| Crystal | Space group | Method | Density [g/cm³] | Energy above competing phases [meV/atom] | Cohesive energy [eV/atom] |
|---|---|---|---|---|---|
| ordered Ba0.5Sr0.5ZrO3 | No. 65 | DFT-r2SCAN | 5.78 | 22 | 6.80 |